Calculated properties

DD-r2SCAN gives the Nb_Hf–Hᵢ center in monoclinic hafnia in P2₁/c, No. 14 (μ_tot(q = -1) = 1 μB, μ_tot(q = -2) = 2 μB, q = -1 in a metastable atomic configuration) (remark: the pair isn't bound at some charges; the host also self-traps holes; such values missed their lab check) a vertical emission energy if radiative (hole capture at charge -2) of 4.07 eV and a vertical photoionization energy (hole release from charge -1) of 6.10 eV.
DD-r2SCAN predicts that a Nb_Zr center in baddeleyite (zirconium dioxide) (total magnetic moment 1 μB for q = 0 and 2 μB for q = -1) (remark: the host also self-traps holes; such values missed their lab check) has a vertical emission energy if radiative (hole capture at charge -1) of 3.83 eV and a vertical photoionization energy (hole release from charge 0) of 5.66 eV.
DD-r2SCAN predicts that a v_Hf center in HZO (HfZrO₄) in Pc, No. 7 (total magnetic moment 1 μB for q = -3 and 0 μB for q = -4) (remark: one charge is never the lowest (negative U); the host also self-traps holes; such values missed their lab check) has a vertical emission energy if radiative (hole capture at charge -4) of 0.67 eV and a vertical photoionization energy (hole release from charge -3) of 3.91 eV.